Calculated properties

GGA-PBEsol run on Ge2HfZrO6 [P4mm, tetragonal] finished: computed lowest direct band-gap energy E_dir = 1.862 eV
GFN1-xTB (tight binding) run on W2SSe3 [P3m1, trigonal], (0001)-plane biaxial strain: +1.5%, cell clamped out of plane finished: computed lowest direct band-gap energy E_dir = 1.451 eV
r²SCAN run on NaSbF4 [R-3m, rhombohedral] finished: computed lowest direct band-gap energy E_dir = 4.081 eV
HSE run on K5AgS3 [P-62m], on the lattice of K5AgSe3 finished: computed lowest direct band-gap energy E_dir = 1.930 eV
revPBE run on GaAlN2 [R3m, rhombohedral] finished: computed lowest direct band-gap energy E_dir = 2.556 eV
DFT-LDA run on ScAlN2 [P-6m2, hexagonal] finished: computed lowest direct band-gap energy E_dir = 1.999 eV
HSE06@PBE run on RbAgAu6S4 [Cm, monoclinic], same cell size and shape as RbKAu6S4 finished: computed lowest direct band-gap energy E_dir = 1.555 eV
HSE06+D3(BJ) run on Ag3Bi2SbS6 [P-3m1, trigonal] (remark: doubtful) finished: computed lowest direct band-gap energy E_dir = 1.446 eV